At the r2SCAN level, AlF6Ni (space group R-3) shows a ΔE_f of -2.85 eV/atom.
According to RPA@PBEsol, VPd2Pt (space group P4/mmm) (remark: doubtful: it includes the strain energy of another functional's geometry) has an excess enthalpy over a mechanical mixture of Pm-3m VPt3 and Pm-3m VPd3 of -1.953 meV atom⁻¹.
At the PBEsol level, BaO4Sr3 (space group P63/mmc) shows a ΔE_f of -2.69 eV/atom.
According to r2SCAN+D3(BJ), AuGaTe2 (space group P1) has a computed band gap of 0.48 eV.